Simulation summary

Crystal	Case	Theory	Remark	Initial-state O 1s core-level binding energy shift relative to the O average in the defect-free film [eV]	Initial-state chemical shift of the O 1s XPS binding energy from the same atom's defect-free value [eV]
amorphous InGaZnO$_{4}$	O atom (bonded to 2 In and 1 Zn; to 2 In and 2 Zn without the defect; 2.66 Å from the defect) at an O vacancy (charge +2; the missing O was bonded to 3 In and 1 Ga; nearest metals In at 2.2 Å, Ga at 2.4 Å, In at 2.4 Å, In at 2.6 Å and Ga at 3.4 Å)	DFT (r2SCAN)	not checked against measurements; a learned potential made the glass; without the cell's charged background, about 0.2 eV higher per unit of positive charge; with the core hole its sign may differ	-0.36	0.20
non-crystalline In–Ga–Zn oxide with [In]:[Ga]:[Zn] = 1:1:2	O atom (bonded to 2 In and 2 Zn; 3.80 Å from the defect) at interstitial H (charge -1; as H on metal; nearest metals In at 1.8 Å, In at 1.9 Å, Zn at 2.2 Å, Zn at 2.9 Å and Zn at 3.2 Å)	DFT (r2SCAN)	not checked against measurements; a learned potential made the glass; usually not the lowest form at this charge; includes a lasting rearrangement of the glass; without the cell's charged background, about 0.2 eV higher per unit of positive charge; with the core hole its sign may differ	-0.12	0.04